Calculated properties

Calculations on a (100)-oriented tetragonal MgCaP surface (space group I4/mmm) (6.1 Å film) with DFT (r2SCAN) yield an E_surf of 1.07 J/m^2.

Calculations on a C_i (q = 0) center in tetragonal CoFeTi2Sb2 (space group I-42d) (24-atom cell) with DFT (LDA) yield a mean density of states in a window of roughly ±0.4 eV centred on EF of 0.406 states/eV per atom, a total spin moment per cell of 0.000 Bohr magnetons and a largest single-site spin moment (m_max) of 0.000 Bohr magnetons.

Calculations on a (100) thin film of Al3Ag4 (about 11 Å thick ({211} on the underlying cubic axes)) with DFT-PBEsol (remark: doubtful) yield a mean density of states in a window of roughly ±0.2 eV centred on EF of 0.376 states/eV per atom.

Calculations on a neutral Rh vacancy in CdPtRh2O6 (space group Cmmm) (30-atom cell) with OFR2 yield a mean density of states in a window of roughly ±0.4 eV centred on EF of 0.698 states/eV per atom.

With PET-OMat-S (machine-learned potential), we obtain for Fe substituting for Ni in Pt5NiP (space group P4/mmm) (1 in 4) a substitution energy E_sub of -0.72 eV.

Calculations on the (11-20) surface of NiCu2Al (space group R3m) (3.9 Å film) with DFT (LDA) (remark: doubtful: it includes the strain energy of another functional's geometry) yield an E_surf of 2.26 J/m^2.

Calculations on a (110)-oriented cubic Mo2VNb surface (space group Fm-3m) (4.4 Å film) with DFT (r2SCAN) yield a mean density of states in a window of roughly ±0.2 eV centred on EF of 1.090 states/eV per atom.

With optPBE-vdW, we obtain for pyrochlore iridate Ir2Lu2O7 a mean density of states in a window of roughly ±0.4 eV centred on EF of 0.461 states/eV per atom.

With hybrid DFT (HSE06), we obtain for a Cd_Ti center (next to 10 Pd and 4 Ti) in tetragonal Pd5Ti3 (space group P4/mmm) (1 in 12) a substitution energy E_sub of 1.56 eV.

With optB88-vdW, we obtain for a (11-20)-oriented delta-Al3Pd2 surface (8.4 Å film) a WF of 4.69 eV.

With DFT-PBEsol, we obtain for a V_Ba (q = 0) center in tetragonal Al2Pt2Ba (space group P4/nmm) (30-atom cell) a mean density of states in a window of roughly ±0.4 eV centred on EF of 0.532 states/eV per atom.

Calculations on an Au_Cu center (site 3 of 5) in hexagonal Cu9Co4Ru (space group P-6m2) (3.7% Au) with DFT-PBEsol yield an a-axis length of 2.514 angstrom, a c of 29.35 angstrom, an average bond length at the dopant site (12 nearest neighbors) of 2.606 angstrom and a per-atom volume change ΔV/V0 of 1.454 %.

With DFT-PBEsol, we obtain for a N_P center in NiAs-type aluminium phosphide (1 in 24) (remark: doubtful) a mean density of states in a window of roughly ±0.4 eV centred on EF of 0.207 states/eV per atom.

With DFT-PBEsol, we obtain for a (001)-oriented orthorhombic In3Te surface (space group Pnma) (9.7 Å film) an E_surf of 0.31 J/m^2.

With CHGNet 0.3.0+D3(BJ) (machine-learned potential), we obtain for a (010)-oriented orthorhombic VLiRb2S4 surface (space group Fddd) (6.5 Å film) an E_surf of 0.25 J/m^2.

Calculations on a (110)-oriented cubic AuPdCa2 surface (space group Fm-3m) (10.0 Å film) with DFT (r2SCAN) yield a WF of 2.79 eV.